Computed values

Crystal, Symmetry, System, Functional, Ionization potential [eV]
GeSiO4, P21/c, "(010) surface, 8.6 Å film", PBE, 8.60
Sn3Se2Te(100) surface, "Immm, no. 71", 4.4 Å slab, PBEsol, 4.42
CdCl2, "R-3m, no. 166", "two-dimensional (2D) nanosheet, 1 monolayer", PBEsol+D3, 8.04
ZnSiN2, P3m1, "(11-20) surface, 6.1 Å film", HSE06@PBE, 6.39